First-principles data

| Formula | Space group | System | Functional | V/N [Å3/atom] |
|---|---|---|---|---|
| tetragonal LuZrTi2P2 | I4mm, No. 107 | biaxially strained by +0.75% in the (001) plane | DFT-r2SCAN | 17.3 |
| Li2TlAsI6 | R-3 | +1% uniaxial strain along [0001] | r2SCAN+SOC | 38.1 |
| trigonal In2Ga4PSb5 | P3m1, No. 156 | - | DFT (LDA) | 28.0 |
| rhombohedral MgCdO2 | R3m, No. 160 | - | DFT-PBEsol | 14.0 |